compound & method & remark & result \\
\hline
S adatom on a freestanding 2H-MoS2 monolayer & dielectric-dependent range-separated hybrid r²SCAN & a charge is only barely stable & most stable charge state for EF at midgap 0.00 e; q_max (stable charge states) 1 e; smallest stable q (signed) 0.00 e \\
O substitutional at the Se site of freestanding single-layer 2H-WSe2 & dielectric-dependent range-separated hybrid r²SCAN & - & most stable charge state for EF at midgap 0.00 e; single stable charge state 0.00 e \\
Sb substitutional at the Mo site of freestanding single-layer 2H-MoTe2 & r²SCAN+rVV10 & - & most stable charge state for EF at midgap 0.00 e \\
freestanding monolayer h-BN with Ta substituted at the B site & r²SCAN+rVV10 & - & most stable charge state for EF at midgap 0.00 e \\